We ran MACE-MPA-0 (machine-learned potential) on Ni<sub>4</sub>Sc<sub>5</sub>Mg (P4/mmm) and found that its shear modulus (Hill average) is 37.96 GPa, its Young's modulus (Hill average) is 98.27 GPa, its elastic constant C11 is 150.2 GPa, its elastic constant C12 is 53.28 GPa, its elastic constant C13 is 54.73 GPa and its elastic constant C33 is 102.7 GPa. We ran DFT-r2SCAN on the Ag<sub>5</sub>Ti<sub>2</sub> (110) surface (I4/mmm) (t<sub>film</sub> = 10.2 Å) and found that its mean distance to the nearest neighbour is 2.821 Å, its distance between the film's outermost nuclei is 8.327 Å and its shortest distance between two atoms is 2.724 Å. We ran BEEF-vdW on a thin film exposing the (110) face of GaPdBa (approximately 10 Å thick, indexed in the ordered unit cell, with La on the outermost Ba sites) and found that its work function is 2.94 eV. We ran DFT (LDA) on W substituting for Ta (site 1 of 2) in Ta4SnC2As (P-6m2) (1 in 16) and found that its density of states within about 0.4 eV of the Fermi level is 0.400 states/eV per atom.